Simulation summary

compound	symmetry	functional	theoretical band gap [eV]	experimental value
hexagonal Mn<sub>4</sub>FeZnN<sub>2</sub>	P-6m2, No. 187	r2SCAN	0.00	-
orthorhombic La<sub>2</sub>Pt<sub>3</sub>Ge	Fmmm, No. 69	r2SCAN	0.00	-
tetragonal LiAuGa<sub>2</sub>Te<sub>4</sub>	I-4, No. 82	HSE06	1.50	-
triclinic C<sub>22</sub>H<sub>26</sub>N<sub>4</sub>O<sub>2</sub>S<sub>2</sub>	P-1, No. 2	HSE06	3.65	-
orthorhombic InAlN<sub>2</sub>	Pna2<sub>1</sub>, No. 33	GW (G0W0 from r²SCAN)	3.07	Al0.5In0.5N (alloy, wurtzite, P63mc): optical gap 2.56 eV (film, sputtered on sapphire, degenerate n-type 10^20-10^21 cm-3, Burstein-Moss shifted)
rhombohedral Fr<sub>2</sub>In(IO<sub>3</sub>)<sub>6</sub>	R-3, No. 148	r2SCAN	0.00	-
rhombohedral Cm<sub>2</sub>H<sub>4</sub>Se	R-3m, No. 166	HSE06	2.11	-
PbHfCl6	P-31c	HSE06	4.95	-
RbVWO6	P312, #149	HSE06	3.11	-
tetragonal Y<sub>5</sub>Ag<sub>4</sub>Ga	P4/mmm, No. 123	r2SCAN	0.00	-
tetragonal Ba<sub>2</sub>Pt<sub>4</sub>ZnAs<sub>3</sub>	P-4m2, No. 115	r2SCAN	0.00	-
Fr2PdI2Cl4	I4/mmm, #139	HSE06	1.61	-
monoclinic In<sub>2</sub>Te<sub>2</sub>S	C2/m, No. 12	HSE06	1.92	-
monoclinic Sr<sub>2</sub>GaTaO<sub>6</sub>	C2/m, No. 12	HSE06	5.69	-
monoclinic RhSi<sub>3</sub>P<sub>3</sub>	P2<sub>1</sub>, No. 4	HSE06	1.78	-
monoclinic RbSc<sub>5</sub>Se<sub>8</sub>	C2/m, No. 12	HSE06	1.88	-
rhombohedral K<sub>3</sub>PtIn<sub>3</sub>O<sub>8</sub>	R-3m, No. 166	HSE06	3.63	-
orthorhombic Li<sub>2</sub>ScReN<sub>4</sub>	I2<sub>1</sub>2<sub>1</sub>2<sub>1</sub>, No. 24	r2SCAN	2.48	-
monoclinic Ba<sub>4</sub>PBr<sub>2</sub>Cl	P2/m, No. 10	HSE06	0.00	-
orthorhombic Mg<sub>2</sub>NiO<sub>4</sub>	Imma, No. 74	HSE06	2.08	-
tetragonal Ba<sub>2</sub>YCu<sub>3</sub>O<sub>6</sub>	-	HSE06	2.34	optical gap 1.7 eV (tetragonal, charge-transfer gap of semiconducting phase)
orthorhombic SiPI	Pca2<sub>1</sub>, No. 29	HSE06	2.88	-
cubic LiVRuSi	F-43m, No. 216	HSE06	0.98	-
trigonal Ba<sub>3</sub>PuRe<sub>2</sub>N<sub>8</sub>	P-3m1, No. 164	HSE06	2.08	-